Computed values

| Crystal | Space group | Case | Theory | Remark | Result |
|---|---|---|---|---|---|
| YTiN₂ (yttrium titanium nitride) | R-3m | - | HSE06 | - | density of states within about 0.2 eV of the Fermi energy 0.247 states/eV per atom; average vF 7.357 10⁵ m/s; VRH shear modulus G 163.7 GPa; E_VRH 397.0 GPa; stiffness matrix element C11 420.9 GPa; stiffness matrix element C12 118.9 GPa |
| Ga₂As₂STe₅ | R3m | - | r2SCAN | - | density of states within about 0.2 eV of the Fermi energy 0.185 states/eV per atom |
| NbZr₂CN₂ | Imm2 | - | PBEsol | - | density of states within about 0.2 eV of the Fermi energy 0.330 states/eV per atom; VRH shear modulus G 172.2 GPa; E_VRH 427.4 GPa; ħω_p (directional average) 6.677 eV; direction-averaged ρλ 8.764 10⁻¹⁶ Ω m²; Poisson's ratio from the Hill-averaged bulk and shear moduli 0.241 |
| ZrHfRu2 | P4/mmm | on the lattice of ZrTaRu2 | r2SCAN | - | density of states within about 0.2 eV of the Fermi energy 0.285 states/eV per atom; average vF 5.217 10⁵ m/s; ħω_p (directional average) 4.649 eV; unscreened plasma energy in the basal plane 4.856 eV; c-axis unscreened plasma energy 4.202 eV; direction-averaged ρλ 18.56 10⁻¹⁶ Ω m² |
| intermetallic Hf₃Ru₂Pt | P4/mmm | on the lattice of Hf3Ru2Ni | r2SCAN+rVV10 | - | density of states within about 0.2 eV of the Fermi energy 0.608 states/eV per atom |
| LaTi2Ge4 | I4/mmm | - | SCAN | - | density of states within about 0.2 eV of the Fermi energy 0.414 states/eV per atom |
| intermetallic Zr₂NiIn | P4/mmm | - | mBEEF | doubtful | density of states within about 0.2 eV of the Fermi energy 0.971 states/eV per atom |
| intermetallic LaCuGa₂Al | Imm2 | - | PBEsol | - | density of states within about 0.2 eV of the Fermi energy 0.272 states/eV per atom; VRH shear modulus G 53.87 GPa; E_VRH 134.7 GPa; ħω_p (directional average) 4.317 eV; direction-averaged ρλ 18.93 10⁻¹⁶ Ω m²; Poisson's ratio from the Hill-averaged bulk and shear moduli 0.250 |
| Ga₂AlPSb₂ | P3m1 | - | SCAN | - | density of states within about 0.2 eV of the Fermi energy 0.037 states/eV per atom |
| Ga₅N₂PAs₂ | R3m | on the lattice of Al5N2PAs2 | r2SCAN | - | density of states within about 0.2 eV of the Fermi energy 0.069 states/eV per atom |
| AuGaSe₂ (gold gallium selenide) | R-3m | - | PBEsol | - | density of states within about 0.2 eV of the Fermi energy 0.075 states/eV per atom |
| intermetallic Ti₂Pd₃Ag | P4mm | on the lattice of Hf2Pd3Ag | PBEsol | - | density of states within about 0.2 eV of the Fermi energy 0.507 states/eV per atom; ħω_p (directional average) 3.500 eV; unscreened plasma energy in the basal plane 3.773 eV; c-axis unscreened plasma energy 2.879 eV; direction-averaged ρλ 18.36 10⁻¹⁶ Ω m²; resistivity–mean free path product in the basal plane 15.43 10⁻¹⁶ Ω m² |
| intermetallic ZnAu₃ | Pm-3m | - | PBEsol | - | density of states within about 0.2 eV of the Fermi energy 0.325 states/eV per atom; average vF 10.20 10⁵ m/s; VRH shear modulus G 21.74 GPa; E_VRH 62.38 GPa; stiffness matrix element C11 176.4 GPa; stiffness matrix element C12 150.7 GPa |
| SiGe₄C | P3m1 | - | r2SCAN | - | density of states within about 0.2 eV of the Fermi energy 0.071 states/eV per atom |
| YFe₂GeSi | I4mm | +1.5% biaxial strain in the (001) plane, other dimensions held | r2SCAN+SOC | - | density of states within about 0.2 eV of the Fermi energy 0.947 states/eV per atom |
| intermetallic YPd₂AlGa₂ | P-3m1 | - | r2SCAN | - | density of states within about 0.2 eV of the Fermi energy 0.456 states/eV per atom; ħω_p (directional average) 5.532 eV; unscreened plasma energy in the basal plane 5.921 eV; c-axis unscreened plasma energy 4.655 eV; direction-averaged ρλ 11.21 10⁻¹⁶ Ω m²; resistivity–mean free path product in the basal plane 9.951 10⁻¹⁶ Ω m² |
| intermetallic Zr₄PdAu | I422 | on the lattice of Zr4PdCu | r2SCAN+SOC | - | density of states within about 0.2 eV of the Fermi energy 0.910 states/eV per atom |
| CoAl5 | P4/mmm | - | rMS-RPBEl | - | density of states within about 0.2 eV of the Fermi energy 0.396 states/eV per atom |
| MAX-phase Nb₂GaC | - | - | r2SCAN | - | density of states within about 0.2 eV of the Fermi energy 0.420 states/eV per atom; ΔE (vs. R3m phase) -2.89 meV per atom |
| intermetallic MoRh | Cmmm | on the lattice of VRh | optB88-vdW | - | density of states within about 0.2 eV of the Fermi energy 0.893 states/eV per atom; average vF 3.526 10⁵ m/s |
| LaAg2Al3 | P6/mmm | - | HSEsol | - | density of states within about 0.2 eV of the Fermi energy 0.203 states/eV per atom |
| Cu₂HgSnSe₂Te₂ | Fmm2 | - | optB86b-vdW | - | density of states within about 0.2 eV of the Fermi energy 0.108 states/eV per atom |
| Ti3Ru4Cu | R-3m | on the lattice of Ti3Ru4Al | PBEsol | - | density of states within about 0.2 eV of the Fermi energy 0.705 states/eV per atom |
| intermetallic HfTaIn₄ | P4/mmm | -2% biaxial strain in the (001) plane | HISS+SOC | - | density of states within about 0.2 eV of the Fermi energy 0.314 states/eV per atom; ΔE vs. the undeformed cell 12.05 meV per atom; mean in-plane stress σ∥ (positive = tensile) -4.657 GPa |